- bare Ir(111), Cl atom (in Cl2Si; bonded to Si) of reacted SiHCl3 (split into Cl2Si (on Ir), H (on Ir) and Cl (on Ir)), coverage 0.98 per nm²: r2SCAN ΔSCF on r2SCAN+rVV10 geometries (remark: its lab check passed, but had no case like this; other products may be lower) core-level Cl 2p3/2 binding energy (from the Fermi level, calibrated to one measured line) 199.09 eV
- the reaction CH3C(C)CHC(C)CH* → CH3C(C)CHC(C)C* + H* on Ru(0001): rev-vdW-DF2 (remark: this method missed its lab check) activation barrier from the adsorbed reactant 0.57 eV
- alpha-quartz silica, nearest-neighbor B(Si)–P(Si) pair, charge +1, spin 1/2, about C1 symmetry, nucleus: O with 1 B at 1.39 Å and 1 Si at 1.61 Å, 2.45 Å from the atom with the most spin: r2SCAN on HSE06 geometries quadrupole coupling eQVzz/h of ¹⁷O -5.96 MHz, net spin on the atom (in its Voronoi cell) 0.051 electrons
- H-transfer step from adsorbed CHCHCCH to the Cu(111) surface, CHCHCCH* → CHCHCC* + H*: harmonic transition-state theory on optB88-vdW//rev-vdW-DF2 (remark: the same calculation in rev-vdW-DF2 missed its lab check on barriers) log10 of the forward rate constant in s⁻¹ (200 °C) 0.8, log10 of the forward rate constant in s⁻¹ (300 °C) 3.0, log10 of the forward rate constant in s⁻¹ (400 °C) 4.7, log10 of the backward rate constant in s⁻¹ (300 °C, per site at unit coverages) 5.0
- hexagonal lanthanum oxide (P-3m1), V(La) defect, charge -2, spin 1/2, about Cs symmetry, nucleus: La with 7 O at 2.33 to 2.78 Å, 2.78 Å from the atom with the most spin: r2SCAN on HSE06 geometries (remark: this charge is never the stable one; the state is in doubt) net spin on the atom (in its Voronoi cell) -0.001 electrons
- m-ZrO2 (-111) slab in vacuum (P21/c, 10 cation layers), clean surface: one-shot HSE06 on r2SCAN+rVV10 orbitals and geometries (remark: this method missed its lab check; the k-mesh can miss a band edge) ionisation energy (from the bulk band edge, mean of both faces) 7.91 eV
- w-aluminum nitride, As(N) defect, charge +3, spin 1/2, about C1 symmetry, nucleus: Al with 3 N at 1.83 to 1.87 Å and 1 As at 2.28 Å, 2.28 Å from the atom with the most spin: PBEsol on HSE06 geometries (remark: the isotropic part lacks core polarization) isotropic ²⁷Al hyperfine coupling a -10.6 MHz, axial ²⁷Al hyperfine coupling b (A∥ = a + 2b) 0.33 MHz
- Chevrel phase Mo6CaS8, crystal structure from r2SCAN: HSE06 + Boltzmann transport with a constant mean free path (remark: the same calculation in r2SCAN missed its lab check) apparent carrier density from the size of the mean Hall coefficient at 295 K 0.586 ×10²² cm⁻³, Hall mobility at 295 K per nm of mean free path 2.50 cm²/(V s)